First-principles data

compound, space group, system, method, remark, "change in the relaxed work of separation per Si atom (its segregation energy from the crystal to the new surface, negative if it embrittles) [eV]", relative change in the relaxed work of separation (from the pure crystal's) [%], relaxed work of separation (both faces together) [J/m²]
TiN, Fm-3m, "cleavage through a sheet of Si on Ti sites in the (100) plane, 2.79 Si per nm² or 1 per 4 primitive cells of the plane, neutral cell, cut between atomic planes 2.12 Å apart, with Ti and N outermost on both sides", PBEsol on rescaled r2SCAN geometries, not checked against measurements, 0.10, 1.6, 3.03